Q: What does RPBE//rev-vdW-DF2 give for the reaction BHOC(CH3)(CHC(CH3)(O))* → acac* + BH* on Rh(100) (acac: acetylacetonate) (remark: a bond is so stretched that an adsorbate may be little more than its pieces; a lower path, on which other bonds change too, may exist; the barrier may be far too high, as the path may not begin at the reactant's lowest pose; further bonds break past the saddle)?
A: The activation barrier from the adsorbed reactant is 0.75 eV.